{"compound": "O vacancy decorated with NH near the interface of amorphous HfO₂ on amorphous InGaZn₄O₇", "system": "0.2 Å deep in a-HfO₂, measured from interface 1", "method": "HSE06", "remark": "one site in one model; one charge is only metastable; the glass itself may hold the carrier; the passivant doesn't stay bonded at the defect; includes a wider rearrangement of the stack; this method missed its lab check", "Fermi level above the amorphous InGaZn₄O₇ VBM at which charge states +2 and +1 have equal formation energy [eV]": 2.88}
{"compound": "V_O with 2 added H near the a-Al₂O₃/a-InGaZn₄O₇ interface", "system": "0.4 Å deep in a-Al₂O₃, measured from interface 2", "method": "HSE06", "remark": "one site in one model; one charge is only metastable; the passivant doesn't stay bonded at the defect; a nearby site is lower; a lower state of another sort isn't counted; includes a wider rearrangement of the stack; an unsure charge correction; this method missed its lab check", "Fermi level above the amorphous InGaZn₄O₇ VBM at which charge states +4 and +2 have equal formation energy [eV]": 2.73}